Computed values

We ran rev-vdW-DF2 on an isolated sheet of monoclinic ordered WS0.5Se1.5 (space group No. 12) (1 ML) and found that its hole conductivity effective mass (directional harmonic mean) is 0.457 m₀. We ran PBE+D3(BJ) on a sheet of 3R-MoSe2 (space group R3m) (1 layer) and found that its hole conductivity effective mass (directional harmonic mean) is 0.656 m₀. We ran PBE+D3(BJ) on a sheet of α-HgI2 (space group P42/nmc) (3 layers) and found that its hole conductivity effective mass (directional harmonic mean) is 0.562 m₀. When monoclinic SnBiSbTe4 (space group No. 12) is calculated with PBE, the hole conductivity effective mass (directional harmonic mean) is 0.140 m₀. We ran mBJ on monoclinic scandium indium gallium nitride (ScInGaN3) (space group No. 8) and found that its hole conductivity effective mass (directional harmonic mean) is 0.764 m₀. We ran LDA on orthorhombic CdAl2S2O2 (space group No. 74) and found that its hole conductivity effective mass (directional harmonic mean) is 0.539 m₀. When monoclinic ordered Mg0.125Cd0.125Zn0.75O (space group No. 6) is calculated with PBE, the hole conductivity effective mass (directional harmonic mean) is 0.550 m₀ and the mixing enthalpy with respect to Pm MgZn3O4 and Pm CdZn3O4 is 4.651 meV atom⁻¹. When rhombohedral GeBi2Te4 (space group No. 160) is calculated with MS2, the hole conductivity effective mass (directional harmonic mean) is 0.182 m₀. We ran PBE+U on HgMg3Zn2S4Se2 (space group Cm) and found that its hole conductivity effective mass (directional harmonic mean) is 0.495 m₀. When Sc4InN5 (space group I4/mmm) is calculated with PBE (remark: doubtful: the gap is so narrow that the bands may be inverted), the hole conductivity effective mass (directional harmonic mean) is 0.377 m₀. When an isolated sheet of zirconium tin selenide (ZrSn2Se6) is calculated with PBEsol (remark: doubtful: the gap is so narrow that the bands may be inverted), the hole conductivity effective mass (directional harmonic mean) is 0.217 m₀. When In4Al4P4SbAs3 (space group R3m) is calculated with PBE, the hole conductivity effective mass (directional harmonic mean) is 0.160 m₀, the mixing enthalpy with respect to R3m InAlPAs and R3m InAlPSb is 6.146 meV atom⁻¹, the polycrystalline shear modulus in the Voigt-Reuss-Hill approximation is 33.28 GPa, the Hill Young's modulus E_H is 84.34 GPa, the C11 is 111.6 GPa and the C12 is 38.68 GPa. We ran PBE on rhombohedral ordered AlP0.75As0.25 (space group No. 160) and found that its hole conductivity effective mass (directional harmonic mean) is 0.334 m₀, its polycrystalline shear modulus in the Voigt-Reuss-Hill approximation is 45.19 GPa, its Hill Young's modulus E_H is 113.8 GPa, its C11 is 147.3 GPa and its C12 is 48.78 GPa. When monoclinic Sn2PtS3Se3 (space group No. 8) is calculated with optB88-vdW, the hole conductivity effective mass (directional harmonic mean) is 0.378 m₀. We ran optB88-vdW on tetragonal Ti2CO2 (space group No. 119) and found that its hole conductivity effective mass (directional harmonic mean) is 3.754 m₀. When triclinic ordered MgGe0.5Sn0.25Si0.25N2 (space group No. 1) is calculated with PBE (remark: doubtful), the hole conductivity effective mass (directional harmonic mean) is 2.232 m₀.